DFT results

Formula, Space group, System, Theory, Remark, Result
tetragonal Ir4Cu2Ga9, P-4c2, (102) face, DFT-r2SCAN, -, surface energy 1.28 J/m²
KC3ON4H, C2/c, -, DFT-HSE06, -, calculated least direct gap 3.91 eV
hexagonal Cu3Pa7O19, P63/m, (10-10) face, DFT-r2SCAN, -, surface energy 1.09 J/m²
orthorhombic LaNb2O6, Pmma, -, "r²SCAN, with faces that a learned potential relaxed and DFT didn't", -, "formation energy of a 5 nm particle, from slabs that a learned potential relaxed and DFT didn't -3.046 eV per atom"
tetragonal ThAl2, I41/amd, -, DFT-r2SCAN, -, "spin polarisation of the current, negative for the minority spin 0.00 %; lowest plasma frequency of any direction 1.48 eV; highest plasma frequency of any direction 1.63 eV; resistivity times mean free path 102.6 10⁻¹⁶ Ω m²; resistivity times mean free path, along the best axis 98.2 10⁻¹⁶ Ω m²; resistivity times mean free path, along the worst axis 112.5 10⁻¹⁶ Ω m²"
orthorhombic SrCoGe2, Cmcm, -, DFT-r2SCAN, -, volume 19.7 Å³ per atom
Na3VO4, I-42m, "neutral O vacancy, O-rich", r²SCAN+U, -, formation energy 5.34 eV
monoclinic silver chromium thiophosphate (AgCrP2S6), P2/c, -, r²SCAN+rVV10, -, exfoliation energy 16.7 meV/Å²
rhombohedral Ca2Al2Ge2Te, R-3m, -, DFT-r2SCAN, -, volume 24.4 Å³ per atom
Na3GaO3, P21/c, -, DFT-r2SCAN, -, volume 12.9 Å³ per atom
tetragonal KRu4Ga2As2, I4/mmm, (001) face, r²SCAN+rVV10, -, work function 1.60 eV
monoclinic Bi7Ni4AsO24, P2/c, -, DFT-HSE06, -, density 8.27 g/cm³; energy above competing phases 108 meV/atom
trigonal Sn3Te2Se, P-3m1, -, r²SCAN+rVV10, -, density 6.39 g/cm³; energy above competing phases 19 meV/atom; cohesive energy 3.35 eV/atom; states at Fermi level 0.01 per eV per atom
hexagonal Ba5Ru2O9Cl2, P63/mmc, -, r²SCAN+rVV10, -, magnetic moment 0.00 μB per atom
monoclinic Gd8Si4O19, P21, -, DFT-r2SCAN, the magnetic order is undecided, magnetic moment 0.00 μB per atom
hexagonal Zr4PbO2, P63/mmc, (10-10) face, DFT-r2SCAN, -, work function 3.52 eV
Rh3In5GaTe, Fmm2, (331) surface, DFT-r2SCAN, -, surface energy 1.03 J/m²
LaCoGa, C2/m, -, DFT-r2SCAN, -, formation energy -0.40 eV per atom
cubic Sc12Co6Ge, Im-3, -, DFT-r2SCAN, -, magnetic moment 0.03 μB per atom
trigonal BaZrTeO6, P312, (0001) face, DFT-r2SCAN, may be polar, surface energy 1.81 J/m²
hexagonal FeWN2, P63/mmc, "(10-14) face, slab: large", DFT-r2SCAN, -, adsorption energy of H by r2SCAN -1.07 eV; adsorption energy of S by r2SCAN -2.50 eV; adsorption energy of H less that of S by r2SCAN 1.43 eV
monoclinic YZnF5, C2/c, -, PBE0, -, calculated least direct gap 8.47 eV; density 4.03 g/cm³; energy above competing phases 30 meV/atom
orthorhombic PZT 20/80 (Pb5ZrTi4O15), Cmm2, neutral O vacancy (V_O), DFT-r2SCAN, unsure, change of the net moment by a vacancy 0.00 μB
CeCuSi, P63/mmc, -, DFT-r2SCAN, -, bulk modulus 79 GPa